CaF₂(111) slab, reaction Ca(hfac)* + F* → Ca vacancy + CaF(hfac)(g) at a top Ca atom (originally bonded to 7 F), 1.52 nm² cell
functional: ωB97M-V//r²SCAN+rVV10
remark: not checked against measurements
desorption energy of the etch product: 5.67 eV

non-crystalline GaF₃, reaction Ga(acac)* + 2 F* → Ga vacancy + GaF2(acac)(g) at a top Ga atom (originally bonded to 5 F), 1.39 nm² cell
functional: RPBE//r²SCAN+rVV10
remark: not checked against measurements; one site of one small amorphous model
desorption energy of the etch product: 1.25 eV

SnF₄(001) slab, reaction Sn(acac)2* + 2 F* → Sn vacancy + SnF2(acac)2(g) at a top Sn atom (originally bonded to 6 F), 1.65 nm² cell
functional: HSE06-D3(BJ)//r²SCAN+rVV10
remark: not checked against measurements
desorption energy of the etch product: 3.47 eV

fluorine-passivated wurtzite ZnO(101̄0) with 11.9 fluorine atoms per nm², reaction ZnH2* → Zn vacancy + ZnH2(g) at a top Zn atom (originally bonded to 4 F and 1 O), 1.34 nm² cell
functional: RPBE//r²SCAN+rVV10
remark: not checked against measurements; a state may be metastable; the surface is metastable, as it has a lower form
desorption energy of the etch product: 1.13 eV

CuCl₂(001) slab, reaction Cu(PMe3)* + 2 Cl* → Cu vacancy + CuCl2(PMe3)(g) at a top Cu atom (originally bonded to 4 Cl), 1.67 nm² cell
functional: HSE06-D3(BJ)//r²SCAN+rVV10
remark: not checked against measurements; a lower magnetic state may exist; a state may be metastable; its electronic state is in doubt
desorption energy of the etch product: 2.63 eV

LaF3(0001), reaction La(acnac)* + 2 F* → La vacancy + LaF2(acnac)(g) (acnac = 4-iminopent-2-en-2-olate) at a top La atom (originally bonded to 9 F), 1.33 nm² cell
functional: rev-vdW-DF2//r²SCAN+rVV10
remark: not checked against measurements
desorption energy of the etch product: 5.04 eV

LiF(100) slab, reaction LiCl* → Li vacancy + LiCl(g) at a top Li atom (originally bonded to 5 F), 1.18 nm² cell
functional: rev-vdW-DF2//r²SCAN+rVV10
remark: not checked against measurements
desorption energy of the etch product: 3.15 eV

α-AlF₃(011̄2) + 1 AlF₃, reaction Al(PMe3)* + 3 F* → AlF3(PMe3)(g) at the added Al atom (originally bonded to 5 F), 1.92 nm² cell
functional: r²SCAN+rVV10
remark: not checked against measurements; a state may be metastable
desorption energy of the etch product: 2.83 eV

HfF₄(100) slab, reaction HfBr3* + F* → Hf vacancy + HfFBr3(g) at a top Hf atom (originally bonded to 6 F), 1.52 nm² cell
functional: r²SCAN+rVV10
remark: not checked against measurements; a state may be metastable
desorption energy of the etch product: 2.91 eV

ScF3(100) at its fivefold site, reaction Sc(acac)* + 2 F* → Sc vacancy + ScF2(acac)(g) at a top Sc atom (originally bonded to 5 F), 1.62 nm² cell
functional: r²SCAN+rVV10
remark: not checked against measurements; the vacancy's form may be peculiar to r2SCAN+rVV10
desorption energy of the etch product: 5.38 eV

amorphous HfF4, reaction Hf(TMEDA)* + 4 F* → Hf vacancy + HfF4(TMEDA)(g) (TMEDA = tetramethylethylenediamine) at a top Hf atom (originally bonded to 6 F), 1.39 nm² cell
functional: ωB97M-V//r²SCAN+rVV10
remark: not checked against measurements; one site of one small amorphous model
desorption energy of the etch product: 3.31 eV

HfO₂(1̄11) (monoclinic, fluorinated surface, 18.3 F/nm²), reaction Hf(hfac)2* + 2 F* → Hf vacancy + HfF2(hfac)2(g) at a top Hf atom (originally bonded to already come out onto the surface, 6.3 Å from its site, and has 6 F), in a rebuilt form of the surface, 1.31 nm² cell
functional: ωB97M-V//r²SCAN+rVV10
remark: not checked against measurements; crowded by its periodic images; the surface has many rebuilt forms, and lower ones may exist; the surface is metastable, as it has a lower form
desorption energy of the etch product: 3.93 eV

am-Al₂O₃ with 7.2 F per nm² of surface, reaction Al(C2H5)* + 2 F* → Al vacancy + AlF2(C2H5)(g) at a top Al atom (originally bonded to 2 O and 2 F), 1.11 nm² cell
functional: HSE06-D3(BJ)//r²SCAN+rVV10
remark: not checked against measurements; one patch of a glass that a learned potential made; the surface is metastable, as it has a lower form
desorption energy of the etch product: 3.16 eV

Cu(111) with an adatom, reaction Cu(HCOO)2* → Cu(HCOO)2(g) at the added Cu atom (originally bonded to 3 Cu), 1.37 nm² cell
functional: RPBE//r²SCAN+rVV10
remark: not checked against measurements; a state may be metastable
desorption energy of the etch product: 1.11 eV

fluorinated monoclinic ZrO2(-111), with 18.0 F per nm², reaction Zr(HCOO)* + 3 F* → Zr vacancy + ZrF3(HCOO)(g) at a top Zr atom (originally bonded to already come out onto the surface, 6.4 Å from its site, and has 6 F), in a rebuilt form of the surface, 1.33 nm² cell
functional: r²SCAN+rVV10
remark: not checked against measurements; includes a rearrangement of the surface; the surface has many rebuilt forms, and lower ones may exist; the surface is metastable, as it has a lower form
desorption energy of the etch product: 3.20 eV

HfO₂(1̄11) (monoclinic, fluorinated surface, 18.3 F/nm²), reaction Hf(C2H5)* + 3 F* → Hf vacancy + HfF3(C2H5)(g) at a top Hf atom (originally bonded to already come out onto the surface, 6.3 Å from its site, and has 6 F), in a rebuilt form of the surface, 1.31 nm² cell
functional: r²SCAN+rVV10
remark: not checked against measurements; the surface has many rebuilt forms, and lower ones may exist; the surface is metastable, as it has a lower form
desorption energy of the etch product: 2.79 eV

ZrF₄(100) in the β phase, reaction ZrH* + 3 F* → Zr vacancy + ZrHF3(g) at a top Zr atom (originally bonded to 6 F), 1.54 nm² cell
functional: rev-vdW-DF2//r²SCAN+rVV10
remark: not checked against measurements
desorption energy of the etch product: 2.55 eV

CoCl₂(101̄4) slab, reaction Co(NMe3)* + 2 Cl* → Co vacancy + CoCl2(NMe3)(g) at a top Co atom (originally bonded to 5 Cl), 1.49 nm² cell
functional: r²SCAN+rVV10
remark: not checked against measurements
desorption energy of the etch product: 2.59 eV

fluorinated beta-Ga₂O₃(010), 11.6 F/nm², reaction GaBr* + 2 F* → Ga vacancy + GaF2Br(g) at a top Ga atom (originally bonded to 3 F and 2 O), 1.37 nm² cell
functional: rev-vdW-DF2//r²SCAN+rVV10
remark: not checked against measurements; the surface is metastable, as it has a lower form
desorption energy of the etch product: 4.02 eV

InF₃(011̄2) slab, reaction In(TMEDA)* + 3 F* → In vacancy + InF3(TMEDA)(g) (TMEDA = tetramethylethylenediamine) at a top In atom (originally bonded to 6 F), 1.17 nm² cell
functional: ωB97M-V//r²SCAN+rVV10
remark: not checked against measurements
desorption energy of the etch product: 4.66 eV

(100) crystal face of the δ form of ZnCl₂, reaction Zn(Me2amd)* + Cl* → Zn vacancy + ZnCl(Me2amd)(g) (Me2amd = N,N'-dimethylacetamidinate) at a top Zn atom (originally bonded to 4 Cl), 1.82 nm² cell
functional: r²SCAN+rVV10
remark: not checked against measurements
desorption energy of the etch product: 2.78 eV

bare CuO(111) surface, reaction Cu(hfac)2* + 2 H* (on O) → Cu vacancy holding 2 H + Cu(hfac)2(g) at a top Cu atom (originally bonded to 3 O), 1.39 nm² cell
functional: RPBE//r²SCAN+rVV10
remark: not checked against measurements; a state may be metastable; another spin state is close in energy; crowded by its periodic images; its electronic state is in doubt; r2SCAN+rVV10 distorts this crystal's cell
desorption energy of the etch product: -1.51 eV

YF₃(010) slab, reaction Y(CH3)2* + F* → Y vacancy + YF(CH3)2(g) at a top Y atom (originally bonded to 8 F), 1.66 nm² cell
functional: rev-vdW-DF2//r²SCAN+rVV10
remark: not checked against measurements
desorption energy of the etch product: 5.18 eV

NiCl2(10-14), reaction Ni(N2H4)* + 2 Cl* → Ni vacancy + NiCl2(N2H4)(g) at a top Ni atom (originally bonded to 5 Cl), 1.44 nm² cell
functional: ωB97M-V//r²SCAN+rVV10
remark: not checked against measurements
desorption energy of the etch product: 3.50 eV

MgF2(110), reaction MgH2* → Mg vacancy + MgH2(g) at a top Mg atom (originally bonded to 5 F), 1.58 nm² cell
functional: r²SCAN+rVV10
remark: not checked against measurements
desorption energy of the etch product: 4.47 eV

LaCl3(10-10), reaction LaH3* → La vacancy + LaH3(g) at a top La atom (originally bonded to 8 Cl), 1.96 nm² cell
functional: HSE06-D3(BJ)//r²SCAN+rVV10
remark: not checked against measurements
desorption energy of the etch product: 5.59 eV